Simulation summary

Q: What does r²SCAN+SOC give for a (001)-oriented surface of AuSn2 intermetallic (C2/c) (thickness t = 10.7 Å) (remark: doubtful)?
A: The density of states within about 0.2 eV of the Fermi energy is 0.484 states/eV per atom.

Task: estimate the DFT-r2SCAN result for a slab model of the (100) surface of Hf2In5 intermetallic (film thickness ~10 Å).
Answer: density of states within about 0.2 eV of the Fermi energy 0.652 states/eV per atom

Task: estimate the DFT-r2SCAN result for a (100) film of VZnGa2 (about 9 Å thick, with Nb for the outermost V).
Answer: density of states within about 0.2 eV of the Fermi energy 0.517 states/eV per atom, spin polarisation of the electronic states near the Fermi level -24.67 % and maximum atom-resolved spin moment 1.732 μ_B

Q: What does rMS-RPBEl give for a slab model of the (110) surface of LaYRuCu intermetallic (film thickness ~7 Å)?
A: The density of states within about 0.2 eV of the Fermi energy is 0.697 states/eV per atom.

Task: estimate the DFT-HSE06 result for a (100)-oriented surface of VIr5 intermetallic (Cmmm) (thickness t = 7.6 Å).
Answer: density of states within about 0.2 eV of the Fermi energy 0.743 states/eV per atom

Q: What does DFT-PBEsol give for the (001) surface of Rh4Ni (I4/mmm) (18.2 Å film)?
A: The density of states within about 0.2 eV of the Fermi energy is 1.687 states/eV per atom.

Q: What does DFT-PBEsol give for NbAuAl intermetallic (P63/mmc)?
A: The density of states within about 0.2 eV of the Fermi energy is 0.678 states/eV per atom, the polycrystalline shear modulus in the Voigt-Reuss-Hill approximation is 78.12 GPa, the isotropic Young's modulus in the Voigt–Reuss–Hill (VRH) scheme is 203.7 GPa, the single-crystal elastic constant C11 is 293.5 GPa, the single-crystal elastic constant C12 is 143.7 GPa and the single-crystal elastic constant C13 is 114.0 GPa.

Q: What does DFT-HSE06 give for HfTiAsP (11-20) (P-3m1) (thickness t = 5.4 Å)?
A: The density of states within about 0.2 eV of the Fermi energy is 0.317 states/eV per atom.

Task: estimate the DFT-r2SCAN result for a slab model of the (101) surface of Fe6Co2N (iron cobalt nitride) (thickness: approx. 8 Å, indexing: ordered cell, substitution: Ni for outermost Co).
Answer: density of states within about 0.2 eV of the Fermi energy 0.566 states/eV per atom, spin polarisation of the electronic states near the Fermi level -51.19 % and maximum atom-resolved spin moment 2.933 μ_B

Task: estimate the DFT-HSE06 result for a (100)-oriented surface of WPt4Cu3 intermetallic (I4/mmm) (thickness t = 3.9 Å).
Answer: density of states within about 0.2 eV of the Fermi energy 0.532 states/eV per atom

Task: estimate the DFT-r2SCAN result for a (11-20)-oriented surface of Ni3CuAl3 intermetallic (R3m) (thickness t = 4.0 Å).
Answer: density of states within about 0.2 eV of the Fermi energy 0.603 states/eV per atom, spin polarisation of the electronic states near the Fermi level -23.29 % and maximum atom-resolved spin moment 0.817 μ_B

Task: estimate the DFT-r2SCAN result for a (0001)-oriented surface of RhPt3Sb8 (rhodium platinum antimonide) (R-3) (thickness t = 3.7 Å).
Answer: density of states within about 0.2 eV of the Fermi energy 0.410 states/eV per atom